We ran DFT-r2SCAN on monoclinic SnPtS4 [P2/c] and found that its atomic volume is 22.2 Å3/atom.

We ran r2SCAN+D3(BJ) on trigonal VWS3Se [P3m1] (4 GPa) and found that its DOS near EF (about ±0.4 eV) is 0.187 states/eV per atom, its electron spin polarization in an energy window around EF is -49.58 % and its maximum local spin moment is 0.885 μB.